Computed values

Within r2SCAN+rVV10, one CO2 molecule in amorphous SiO2 of low density (at one cell's bottleneck, centred 3.01 Å from the nearest atom of the undisturbed glass, closest contact C to O 3.00 Å, at the transition state) (remark: the glass is a bond-switching model; what the saddle joins is unconfirmed; a lower path may be missing; the top is approximate, as no saddle converged) is found to have a harmonic wavenumber of the guest with the glass held still (highest mode) of 2410 cm-1, a harmonic wavenumber of the guest with the glass held still (2nd highest mode) of 1350 cm-1, a harmonic wavenumber of the guest with the glass held still (3rd highest mode) of 650 cm-1, a harmonic wavenumber of the guest with the glass held still (4th highest mode) of 640 cm-1, a harmonic wavenumber of the guest with the glass held still (5th highest mode) of 80 cm-1 and a harmonic wavenumber of the guest with the glass held still (6th highest mode) of 70 cm-1.